Calculations on the reaction Mo(NtBu)2(NMe2)2 → C12H29MoN4* + H* (by C-H scission; Mo(NtBu)2(NMe2)2 = bis(tert-butylimido)bis(dimethylamido)molybdenum) on clean Co(0001) surface (1.47 nm² cell) with RPBE//r2SCAN+rVV10 (remark: r2SCAN+rVV10 missed its lab check on barriers) yield a barrier height measured from the adsorbed state of 0.71 eV and a transition-state level, with the zero of energy at the separated reactants of 1.94 eV. Calculations on the reaction [C6H5N]H* + ZnEt2 → [C6H5N]ZnEt* + C2H6 (ZnEt2 = diethylzinc) at a full inhibitor layer of aniline (bound by aniline + OH* → C6H6N* + H2O; 4.5 per nm²), less one molecule per cell, on amorphous Al2O3 with 7.2 OH per nm² (1.11 nm² cell) with ωB97M-V//r2SCAN+rVV10 (remark: not checked against measurements; an unconfirmed saddle; crowded by its periodic images; one patch of a glass that a learned potential made; the slab has a lower form) yield a barrier height measured from the adsorbed state of 1.50 eV. Calculations on the reaction WF5* + H2 → WHF4* + HF on a-HfO2 (6.7 OH/nm²) bearing O-WF5* from O-H* + WF6 → O-WF5* + HF (1.19 nm² cell) with ωB97M-V//r2SCAN+rVV10 (remark: not checked against measurements; one patch of a glass that a learned potential made; the precursor's own reaction is doubtful) yield a barrier height measured from the adsorbed state of 1.76 eV, a transition-state level, with the zero of energy at the separated reactants of 1.60 eV, an adsorbed-product state energy with respect to the isolated reactants of 0.19 eV, a reaction energy to the fully separated products, referenced to the separated reactants of 0.50 eV and an energy of desorption of the volatile product of 0.31 eV. With r2SCAN+rVV10, we obtain for the reaction MoH2(C5H5)* + H2 → MoH3(C5H5)* + H* (with that H on an atom that held the fragment) on methylated amorphous SiO2 (a model of SiOCH), with 2.8 Si-CH3 and 1.4 OH per nm², carrying the product of O-H* + MoCp2H2 → O-MoH2(C5H5)* + CpH (1.45 nm² cell) (remark: not checked against measurements; one patch of a glass that a learned potential made; the slab may have a lower form) a barrier height measured from the adsorbed state of 1.49 eV, a transition-state level, with the zero of energy at the separated reactants of 1.19 eV and an adsorbed-product state energy with respect to the isolated reactants of 1.08 eV. With RPBE//r2SCAN+rVV10, we obtain for the reaction Ru(acac)2(CO)2 → Ru(acac)2(CO)* + CO (Ru(acac)2(CO)2 = bis(acetylacetonato)dicarbonylruthenium) on TiN(111) with a full monolayer of O at the next-layer N lattice sites and 1/3 ML H bonded to O (1.62 nm² cell) (remark: r2SCAN+rVV10 missed its lab check on barriers; the saddle may be that of another motion) a barrier height measured from the adsorbed state of 1.75 eV and a transition-state level, with the zero of energy at the separated reactants of 2.84 eV. Calculations on the reaction MoF6 → MoF5* + F* on Mo(110) surface covered by half a monolayer of oxygen on triply coordinated sites in a (2×1) pattern (1.12 nm² cell) with optB88-vdW//r2SCAN+rVV10 (remark: r2SCAN+rVV10 missed its lab check on barriers; from a constrained structure, not a true saddle; includes a rearrangement of the surface; its electronic state is in doubt) yield a barrier height measured from the adsorbed state of 0.54 eV. Calculations on the reaction Ru(cymene)(chd·H)* + H2 → RuH(cymene)(chd·H)* + H* (with that H on an atom that held the fragment) on amorphous Si3N4 with 4.3 NH2 and 4.3 NH per nm², carrying the product of N-H* + Ru(cymene)(chd) → N-Ru(cymene)(chd·H)* (1.16 nm² cell) with ωB97M-V//r2SCAN+rVV10 (remark: not checked against measurements; a lower path may exist; its edge-sharing tetrahedra may be unusually reactive; one patch of a glass that a learned potential made; the reference surface relaxed to a lower form; the slab has a lower form; the surface rearranged as it relaxed) yield a barrier height measured from the adsorbed state of 0.94 eV and a transition-state level, with the zero of energy at the separated reactants of 0.79 eV. Calculations on the reaction Ru(PhEt)(Et-chd) → Ru(PhEt)* + Et-chd (Ru(PhEt)(Et-chd) = (1-ethyl-1,4-cyclohexadiene)(ethylbenzene)ruthenium) on amorphous MoO3 with an OH density of 4.1 nm⁻², as a model of native Mo oxide (1.46 nm² cell) with optB88-vdW//r2SCAN+rVV10 (remark: r2SCAN+rVV10 missed its lab check on barriers; a lower path may exist; from a constrained structure, not a true saddle; its electronic state is in doubt; one patch of a glass that a learned potential made) yield a barrier height measured from the adsorbed state of 0.99 eV and a transition-state level, with the zero of energy at the separated reactants of -1.40 eV. With ωB97M-V//r2SCAN+rVV10, we obtain for the reaction Si-H* + Hf(OiPr)4 → Si-Hf(OiPr)3* + iPrOH (Hf(OiPr)4 = tetraisopropoxohafnium) on H-terminated Si(100)-(2×1), one H per surface dimer atom (2.36 nm² cell) (remark: r2SCAN+rVV10 missed its lab check on barriers) a barrier height measured from the adsorbed state of 1.30 eV and a transition-state level, with the zero of energy at the separated reactants of 0.39 eV. With ωB97M-V//r2SCAN+rVV10, we obtain for the reaction Ge-H* + SiH3Cl → Ge-Cl* + SiH4 on Si0.5Ge0.5(100)-(2×1), with one H on each dimer atom (1.22 nm² cell) (remark: r2SCAN+rVV10 missed its lab check on barriers; one random arrangement of the alloy) a barrier height measured from the adsorbed state of 1.72 eV and a transition-state level, with the zero of energy at the separated reactants of 1.37 eV. With rev-vdW-DF2//r2SCAN+rVV10, we obtain for the reaction MoF6 → MoF5* + F* on adsorbate-free (111) surface of CoSi2 whose outermost trilayer is Si-Co-Si (1.10 nm² cell) (remark: r2SCAN+rVV10 missed its lab check on barriers; a higher saddle may lie on the way; a lower path may exist; a structure isn't fully relaxed; includes a rearrangement of the surface; other bonds change too; the adsorbed molecule has a nearly broken bond; the saddle covers only part of the step; the saddle may be that of another motion) a barrier height measured from the adsorbed state of 0.15 eV. Calculations on the reaction [C4H9S]* + Ru(EtCp)2 → EtCp* + [C4H9S]Ru(EtCp) (Ru(EtCp)2 = bis(ethylcyclopentadienyl)ruthenium) at a full inhibitor layer of butanethiol (bound by BuSH → C4H9S* + ½ H2; 5.9 per nm²), less one molecule per cell, on clean Cu(100) surface (1.01 nm² cell) with rev-vdW-DF2//r2SCAN+rVV10 (remark: not checked against measurements; a higher saddle may lie on the way; an inhibitor lifts off the surface, over an unknown barrier; crowded by its periodic images; from a constrained structure, not a true saddle; includes a rearrangement of the surface; the reference layer relaxed to a lower form; the top may be a constrained point on the way into the layer) yield a barrier height measured from the adsorbed state of 3.48 eV. With r2SCAN+rVV10, we obtain for the reaction O-H* + RuCp2 → O-Ru(C5H5)* + CpH (RuCp2 = bis(cyclopentadienyl)ruthenium) on non-crystalline RuO2 skin on Ru(0001) carrying 3.8 OH groups per nm² (native oxide of ruthenium, modelled) (1.57 nm² cell) (remark: this method missed its lab check on barriers; one patch of a glass that a learned potential made) a barrier height measured from the adsorbed state of 1.62 eV and a transition-state level, with the zero of energy at the separated reactants of 0.51 eV. Calculations on the reaction HfCp2Cl2 → C10H9Cl2Hf* + H* (by C-H scission, with the H going to the surface's N; HfCp2Cl2 = dichlorobis(cyclopentadienyl)hafnium) on bare cubic-phase TaN(100) with a distortion (1.54 nm² cell) with rev-vdW-DF2//r2SCAN+rVV10 (remark: r2SCAN+rVV10 missed its lab check on barriers; a structure isn't fully relaxed; its electronic state is in doubt; the ideal slab's distortion is peculiar to this cell) yield a barrier height measured from the adsorbed state of 0.72 eV and a transition-state level, with the zero of energy at the separated reactants of -1.49 eV. With rev-vdW-DF2//r2SCAN+rVV10, we obtain for the reaction C6H9* + H2 → hexyne + H* at a full inhibitor layer of 3-hexyne (bound by hexyne → C6H9* + ½ H2; 3.0 per nm²) on bare Pt(111) (1.67 nm² cell) (remark: r2SCAN+rVV10 missed its lab check on layers' densities and losses) a barrier height measured from the adsorbed state of 0.68 eV, a transition-state level, with the zero of energy at the separated reactants of 0.61 eV, a max ΔE‡ from a minimum on the path of 0.77 eV, an adsorbed-product state energy with respect to the isolated reactants of -0.72 eV, a reaction energy to the fully separated products, referenced to the separated reactants of 1.30 eV and an energy of desorption of the volatile product of 2.02 eV. Calculations on the reaction Si-H* + Hf(OtBu)4 → Si-Hf(OtBu)3* + tBuOH (Hf(OtBu)4 = tetrakis(tert-butoxo)hafnium) on 4H-SiC(0001):H (one Si–H bond per topmost Si) (1.56 nm² cell) with HSE06-D3(BJ)//r2SCAN+rVV10 (remark: r2SCAN+rVV10 missed its lab check on barriers; from a constrained structure, not a true saddle; on the hexagonally stacked one of this polytype's two terraces) yield a barrier height measured from the adsorbed state of 2.16 eV and a transition-state level, with the zero of energy at the separated reactants of 1.25 eV. Calculations on the reaction RuEt(CO)2* + H2 → RuH(CO)2* + C2H6 on wurtzite CoO(0001) with 5.7 bridging OH per nm² (a model of cobalt's native oxide), carrying the product of O-H* + RuCpEt(CO)2 → O-RuEt(CO)2* + CpH (1.40 nm² cell) with HSE06-D3(BJ)//r2SCAN+rVV10 (remark: not checked against measurements; a higher saddle may lie on the way) yield a barrier height measured from the adsorbed state of 0.51 eV and a transition-state level, with the zero of energy at the separated reactants of 0.38 eV. Calculations on the reaction C4H7O* + H2O → C4H8O + OH* at a full inhibitor layer of butanoic acid (bound by nPrCOOH → C4H7O* + O* + ½ H2; 4.0 per nm²) on clean W(110) surface (1.48 nm² cell) with optB88-vdW//r2SCAN+rVV10 (remark: r2SCAN+rVV10 missed its lab check on layers' densities and losses) yield a barrier height measured from the adsorbed state of 0.51 eV, a transition-state level, with the zero of energy at the separated reactants of 0.06 eV, an adsorbed-product state energy with respect to the isolated reactants of -1.11 eV, a reaction energy to the fully separated products, referenced to the separated reactants of 0.79 eV and an energy of desorption of the volatile product of 1.90 eV. With r2SCAN+rVV10, we obtain for the reaction HfCp(NMe2)3 → Hf(C5H5)(NMe2)2* + NMe2* (HfCp(NMe2)3 = (cyclopentadienyl)tris(dimethylamido)hafnium) on W-terminated WC(0001), bare (0.88 nm² cell) (remark: this method missed its lab check on barriers; crowded by its periodic images) a barrier height measured from the adsorbed state of 0.87 eV and a transition-state level, with the zero of energy at the separated reactants of -2.63 eV. With ωB97M-V//r2SCAN+rVV10, we obtain for the reaction Ru(cymene)(chd·H)* + H2 → RuH(cymene)(chd·H)* + H* (with that H on an atom that held the fragment) on amorphous Ta2O5 with 4.7 OH per nm², carrying the product of O-H* + Ru(cymene)(chd) → O-Ru(cymene)(chd·H)* (1.27 nm² cell) (remark: not checked against measurements; a lower path may exist; one patch of a glass that a learned potential made; the slab has a lower form) a barrier height measured from the adsorbed state of 0.99 eV and a transition-state level, with the zero of energy at the separated reactants of 0.83 eV. With rev-vdW-DF2//r2SCAN+rVV10, we obtain for the reaction Hf(OiPr)4 → C12H27HfO4* + H* (by C-H scission; Hf(OiPr)4 = tetraisopropoxohafnium) at a full inhibitor layer of (dimethylamino)trimethylsilane (bound by SiMe3(NMe2) → SiC5H14N* + ½ H2; 1.9 per nm²) on clean Ru(0001) surface (1.57 nm² cell) (remark: not checked against measurements; an unconfirmed saddle; the inhibitors move aside, over an unknown barrier) a barrier height measured from the adsorbed state of 0.96 eV. With HSE06-D3(BJ)//r2SCAN+rVV10, we obtain for the reaction PCl3 → PCl2* + Cl* on H-terminated Ge(100)-(2×1), one H per surface dimer atom (1.28 nm² cell) (remark: r2SCAN+rVV10 missed its lab check on barriers; a structure isn't fully relaxed; an approximate top, which may be no true saddle; other bonds change too; the saddle may be that of another motion) a barrier height measured from the adsorbed state of 1.40 eV and a transition-state level, with the zero of energy at the separated reactants of 0.93 eV.